[B2GP-PLYP-D3(BJ)//ωB97X-D3(BJ)] the gas-phase dissociative electron attachment e⁻ + Si(CH2tBu)F3 → SiF3⁻ + CH2tBu (remark: not checked against measurements): thermodynamic energy threshold E_thr at 0 K = 1.84 eV
[a collision-limit estimate on ωB97M-V//PBE0-D3(BJ)] gas-phase reaction Cd(NEt2)2 → Cd(NEt2) + NEt2 (remark: not checked against measurements): upper limit of log10 k∞ (k∞ in s⁻¹) at 200 °C = -6.6, upper limit of log10 k∞ (k∞ in s⁻¹) at 300 °C = -1.9, upper limit of log10 k∞ (k∞ in s⁻¹) at 400 °C = 1.4